DFT results

Hf substituting for Si (Hf_Si) in orthorhombic disilicon dinitride oxide (space group Cmc21) was studied in r2SCAN with HSE06 band edges + a polaron self-interaction correction (remark: spin-orbit coupling matters here, and is left out; less sure for a partly filled d or f shell; the host's gap may be too narrow), where its charge-state transition level (+/0) referenced to the VBM equals 0.49 eV and its charge-state transition level (+/0) under the CBM equals 6.12 eV.
Within transition-state theory with Eckart tunneling on PBE0-D3(BJ)//ωB97X-D3(BJ), the gas-phase protolysis MoO2Br2 + (CH3)2NNH2 → MoO2(CH3N(CH3)NH)Br + HBr (remark: the same calculation in ωB97M-V missed its lab check on rates) is found to have a log10 k_HPL at 100 °C (k in cm³/molecule/s) of -16.4, a log10 k_HPL at 200 °C (k in cm³/molecule/s) of -16.4, a log10 k_HPL at 300 °C (k in cm³/molecule/s) of -16.3 and a log10 k_HPL at 400 °C (k in cm³/molecule/s) of -16.2.
the decomposition of adsorbed MoO(NH2)Cl2 to adsorbed MoOCl2 and NH2 over the Mo/N-terminated (001) surface of β-Mo2N was studied in harmonic transition-state theory on RPBE//rev-vdW-DF2, where its log10(k_f/s⁻¹) at 200 °C equals -0.6, its log10(k_f/s⁻¹) at 300 °C equals 1.8, its log10(k_f/s⁻¹) at 400 °C equals 3.5 and its log10 of the site-normalized backward rate constant in s⁻¹ at unit coverages, 300 °C equals 8.3.
Within B2GP-PLYP-D3(BJ)//ωB97X-D3(BJ), the gas-phase dissociative electron attachment e⁻ + MoMe3 → MoMe2 + CH3⁻ (remark: not checked against measurements) is found to have a thermodynamic energy threshold E_thr at 0 K of 2.53 eV.
The reaction SiH2Cl2(g) → SiH2Cl* + Cl* (dissociative adsorption) at two neighbouring top atoms (bare C and bare C) on otherwise H-covered 4H-SiC(000-1) (surface cell area 0.98 nm²) was studied in HSE06-D3(BJ)//r2SCAN+rVV10 (remark: r2SCAN+rVV10 missed its lab check on barriers; a barrierless path may exist; a spin crossing wasn't calculated; its electronic state is in doubt), where its activation barrier relative to the adsorbed state equals 0.48 eV, its E_TS − E(separated reactants) equals -0.05 eV, its reverse activation barrier E_a(rev) equals 3.22 eV and its maximum uphill energy along the reaction pathway, from any state to any later one equals 0.48 eV.
Within r2SCAN-D4//ωB97X-D3(BJ), the gas-phase reaction WF6 + cyclo[OSiH2OSiH2] → W(OSiH2OSiH2F)F5 (second reactant: a molecular model of a siloxane ring of two Si; surface modeled: silica) (remark: not checked against measurements) is found to have a 298 K activation enthalpy for the singlet channel measured from the separated-reactant asymptote of -6.5 kJ/mol.
Within RPBE on rescaled r2SCAN geometries, a free-standing 0.23 nm thick (110) film of MoSi2 (space group I4/mmm) (1 atomic layer) is found to have a g(E_F), electronic density of states per atom at the Fermi level of 0.738 states/(eV atom).
Within harmonic transition-state theory on rev-vdW-DF2, the reaction CH3C(C)(CH3)NH2* → CH3C(C)(CH2)NH2* + H* on Co(0001) (remark: this method missed its lab check on barriers; the barrier may be too low, as DFT didn't follow the whole path) is found to have a log10(k_f/s⁻¹) at 200 °C of 1.5, a log10(k_f/s⁻¹) at 300 °C of 3.4, a log10(k_f/s⁻¹) at 400 °C of 4.8 and a log10 of the site-normalized backward rate constant in s⁻¹ at unit coverages, 300 °C of 5.3.
The F interstitial (F_i) in ferroelectric lithium tantalate (space group R3c) was studied in DD-RSH-CAM (remark: a lower state may be missing; a further charge may be stable; this method missed its lab check), where its minimum stable charge q_min equals -1 e.
Within HSE06 on r2SCAN geometries, a Zn atom (bonded to 4 O; 3.97 Å from the defect) at an O vacancy (charge 0; the missing O was bonded to 2 In and 1 Ga; nearest metals In at 1.7 Å, In at 1.8 Å, Ga at 2.2 Å, Ga at 2.9 Å and In at 3.4 Å) in low-density amorphous structure of InGaZnO4 at 5.24 grams per cubic centimetre (remark: such values missed their lab check; a learned potential made the glass) is found to have a ⁶⁷Zn quadrupolar coupling constant C_Q of 31.3 MHz.
α-PbO2-type TiO2 with 1 Al for Ti and 1 V for Ti in 16 formula units (lowest arrangement found, stress-free) was studied in HSE06 on r2SCAN+rVV10 geometries (remark: the same calculation in r2SCAN+rVV10 missed its lab check; these methods wrongly put other TiO2 phases below rutile; the α-PbO2-type cell's phonons weren't tested), where its E − E_rutile equals -7.8 meV per formula unit.
the reaction Cu(dmap)* → Cu(CH3N(CH3)CH2C(CH3)O)* + H* on Al-terminated θ-CuAl2(001) (dmap: 1-dimethylamino-2-propoxide) was studied in rev-vdW-DF2 (remark: this method puts whole depositions too far uphill), where its reaction energy at infinite separation of the adsorbed species equals 0.52 eV.
a polar o-phase (Pca21) ZrO2 (001) film with 6 layers of metal ions and vacuum on both sides (polar axis: c, cell area: 27 Å², H2O uptake: 1 per face per cell, face labels: as-cut polarization) was studied in r2SCAN+rVV10 (remark: not checked against measurements; the film left that phase as it relaxed, and what it became depends on the search), where its mean d(M–O_2c) at the P⁻ surface equals 2.00 Å, its Bader charge averaged over O atoms bound to 2 cations on the face with negative polarization charge equals -1.24 e, its mean d(M–O_3c) at the P⁻ surface equals 2.13 Å, its Bader charge averaged over O atoms bound to 3 cations on the face with negative polarization charge equals -1.34 e, its mean metal–OH distance for OH bonded to 2 metal atoms at the negative polar face equals 2.19 Å and its mean Bader charge on OH bonded to 2 cations at the negative polar face equals -0.69 e.
an isolated pair of neutral Kr and Zr atoms (lowest electronic state found, spin-unrestricted) was studied in scalar-relativistic r2SCAN, where its net number of unpaired electrons at 2.2 Å equals 4, its net number of unpaired electrons at 2.4 Å equals 4, its net number of unpaired electrons at 2.6 Å equals 4, its net number of unpaired electrons at 2.8 Å equals 4 and its net number of unpaired electrons at 3 Å equals 4.
Within RPBE, a single Au adatom on bare θ-TaN(0001), ending in Ta (unreacted with the surface) (remark: the same calculation in r2SCAN+rVV10 missed its lab check) is found to have a −E_ads, relative to the free atom (positive for stable adsorption) of 3.62 eV.
The reaction O-H* + HfCp(OMe)3 → O-Hf(C5H5)(OMe)2* + MeOH (HfCp(OMe)3 = (cyclopentadienyl)trimethoxohafnium) on amorphous SiO2 with a methylated surface, used as a model of SiOCH, having 2.8 Si-CH3 and 1.4 OH per square nanometer (1.45 nm² surface unit cell) was studied in r2SCAN+rVV10 (remark: one patch of a glass that a learned potential made; the slab may have a lower form), where its d_TS(H–O) of the bond formed in the reaction equals 1.23 Å, its d_TS(Hf–O) of the bond formed in the reaction equals 2.36 Å, its d_TS(O–H) of the bond cleaved in the reaction equals 1.18 Å, its d_TS(Hf–O) of the bond cleaved in the reaction equals 2.11 Å, its lower limit on the imaginary-mode wavenumber at the TS equals 610 1/cm and its zero-point energy correction to the transition-state energy relative to the separated reactants equals -0.02 eV.
Within r2SCAN-D4//ωB97X-D3(BJ), the gas-phase dissociative ionization e⁻ + Zn(allyl)Cl → Zn(allyl) + Cl⁺ + 2 e⁻ (remark: not checked against measurements) is found to have a thermodynamic energy threshold E_thr at 0 K of 17.51 eV.
The reaction Mo(CO)6 → Mo(CO)5* + CO at a full inhibitor layer of HCOOH (bound by HCOOH + NH2* → CHO2* + NH3; 4.3 per nm²), less one molecule per cell, on a-Si3N4 with 4.3 NH2/nm² and 4.3 NH/nm² (1.16 nm² surface unit cell) was studied in r2SCAN+rVV10 (remark: one patch of a glass that a learned potential made; the slab has a lower form), where its Bader charge of the reacting N atom at the transition state equals -1.93 e, its Bader charge of the reacting Mo atom at the transition state equals 1.43 e and its Bader charge of the reacting C atom at the transition state equals 1.11 e.
Ti substituting for Al (Ti_Al) in monoclinic CuAl (space group C2/m) (Al sublattice 4i, first neighbor Cu, first-neighbor distance 2.43 Å, cell choice β = 125°) was studied in PBEsol + defect scattering theory (remark: not checked against measurements), where its Δρ_0,avg/c in the dilute limit equals 24.9 μΩ cm per at.%.
Interstitial Ga in wurtzite GaN (space group P63mc) (charge +1, atom: N with 5 Ga at 2.01 to 2.10 Å, 2.1 Å from the defect) was studied in DFT-r2SCAN, where its ground-state q_Bader(N) equals -1.64 e and its Bader charge difference Δq of N (defective minus pristine crystal) equals -0.03 e.
Within DLPNO-CCSD(T)/CBS//B3LYP-D4 plus ωB97M-V/SMD solvation, cleavage of the Si–O bond by the oxygen atom of NH2OH in a Si(OH)F2-OSiH3 cluster representing SiO2 in water (microsolvated by 3 extra waters, 1 mol/L etchant, associative route, not the most favorable path found) (remark: this method missed its lab check) is found to have a free energy of activation ΔG_act (25 °C, max. rise from reactants or any prior minimum) of 74.0 kJ/mol.
the aqueous cleavage of the Si-Si bond of SiH(SiH3)2-SiH3 (a cluster model of silicon) by HCl (3 further explicit waters, etchant at 1 mol/L, its parts already together, direct path with no adduct) was studied in PBE0-D3(BJ)/SMD//B3LYP-D4 (remark: this method missed its lab check; the change with temperature is unreliable), where its base-10 logarithm of the per-bond Eyring rate in s⁻¹ at 80 °C and a pre-associated etchant concentration of 1 mol L⁻¹ equals -9.3.
Within DD-r2SCAN, a vacancy of Al next to a vacancy of O in alpha-Al2O3 (space group R-3c) (in its lowest form at each charge) (remark: not checked against measurements) is found to have a charge-state transition level (+/0) referenced to the VBM of 2.30 eV, a dε(+1/0)/dP, referenced to the VBM of -4 meV/GPa and a d[E_C − ε(+1/0)]/dP of 55 meV/GPa.
Within RPBE//rev-vdW-DF2, the reaction Ta((CH3)3CN)(N(CH3)2)3* → Ta((CH3)3CN)(CH3NCH2)(N(CH3)2)2* + H* on Si-terminated TaSi2(10-12) is found to have an apparent activation energy relative to the gas-phase reactant of 1.86 eV.
Within rev-vdW-DF2, an adlayer of C6H6 on Si-terminated C54-TiSi2(111) (1.36 nm² cell) is found to have a WF at 0.7 per nm² of 4.44 eV, a layer-averaged Bader charge of the adsorbates at a surface density of 0.7 nm⁻² of 0.01 e, a WF at 1.5 per nm² of 4.39 eV, a layer-averaged Bader charge of the adsorbates at a surface density of 1.5 nm⁻² of -0.01 e, a WF at 2.2 per nm² of 4.33 eV and a layer-averaged Bader charge of the adsorbates at a surface density of 2.2 nm⁻² of -0.02 e.
Within harmonic transition-state theory on optB88-vdW//rev-vdW-DF2, the N(CH3)2 detachment step on Al–Rh-terminated RhAl(110) (Al(N(CH3)2)2(acac)* → Al(N(CH3)2)(acac)* + N(CH3)2*) (acac: acetylacetonate) (remark: the same calculation in rev-vdW-DF2 missed its lab check on barriers) is found to have a log10(k_f/s⁻¹) at 200 °C of 12.1, a log10(k_f/s⁻¹) at 300 °C of 12.5, a log10(k_f/s⁻¹) at 400 °C of 12.9, a log10 of the site-normalized backward rate constant in s⁻¹ at unit coverages, 300 °C of 6.6 and a log10 of the reactive sticking probability at 300 °C of 0.0.
the Ni–Xe pair (neutral atoms, isolated) (lowest-energy state found, classical scattering from the repulsive branch, Xe incident on Ni at rest, as a function of laboratory energy) was studied in scalar-relativistic r2SCAN (remark: not checked against measurements), where its nuclear stopping cross-section S_n(E) at E = 324 eV equals 594 eV Å², its nuclear stopping cross-section S_n(E) at E = 971 eV equals 1150 eV Å², its nuclear stopping cross-section S_n(E) at E = 3237 eV equals 2160 eV Å² and its nuclear stopping cross-section S_n(E) at E = 9711 eV equals 3420 eV Å².
Within optB88-vdW//rev-vdW-DF2, the O-transfer step from adsorbed CH3CO to the Ru(10-11) surface, CH3CO* → CH3C* + O* (remark: not checked against measurements) is found to have a reaction energy at infinite separation of the adsorbed species of -1.10 eV.
Within DFT-r2SCAN, polar orthorhombic ZrO2 whose cation sites are 3.12% Al and 3.12% Ga, with 1.56% of the O sites vacant to compensate (fully relaxed, one Zr30AlGaO63 SQS, uniform shift-across (SA) switching path through Pbcm, O passing through the cation planes) (remark: the same calculation in r2SCAN+rVV10 missed its lab check; real films switch at far lower fields) is found to have an intrinsic coercive field for forward switching, from the steepest slope of the energy path of 15.7 MV/cm and an intrinsic coercive field from the maximum slope of the switching path, backward of 12.9 MV/cm.
Within DD-r2SCAN + one-dimensional multiphonon theory with HSE06 coupling, a vacancy of Ga in β-Ga2O3 (space group C2/m) (on the Ga site with 4 O neighbours at a mean 1.84 Å, net spin 3 μB at charge +2 and 2 μB at charge +1) (remark: the same atoms are lower as another defect; the spin is unsure; the host also self-traps holes; the repulsion is overstated; such values missed their lab check badly, and real capture can be far faster) is found to have a σ_p (direct multiphonon, 300 K, q = +1) of 1.3e-19 cm².
A C atom (in C3H8HfN; bonded to 3 H and N) of the adsorbed product of the step O-H* + (O)2Hf(NEtMe)2* → (O)3Hf(NEtMe)* + HNEtMe (earlier: Hf(NEtMe)4 binds at O-H and loses NEtMe as HNEtMe, then the grafted group loses NEtMe as HNEtMe to another O-H) on hydroxylated monoclinic HfO2(-111), with 2.3 terminal OH and 2.3 bridging OH per nm² (coverage 0.76 per nm²) was studied in r2SCAN ΔSCF on r2SCAN+rVV10 geometries (remark: not checked against measurements; the product may have lower forms), where its C 1s core-electron binding energy (CEBE) relative to that of C with 3 H and one N as bonded neighbors in the free TEMAH molecule equals 0.05 eV, its carbon 1s chemical shift (initial-state part only) vs. C bonded to 3 H and N in gas-phase tetrakis(ethylmethylamino)hafnium equals 0.56 eV and its ΔBE_final-state(C 1s) relative to C bonded to 3 H and N in TEMAHf(g) equals -0.51 eV.
Within HSE06 on r2SCAN geometries, an O atom (bonded to 1 In, 1 Ga and 1 Zn at 1.79 to 2.15 Å) in amorphous In-Ga-Zn oxide (In:Ga:Zn = 1:2:1) (defect-free, quenched sample 4) (remark: such values missed their lab check; a learned potential made the glass) is found to have a ¹⁷O C_Q of 5.83 MHz.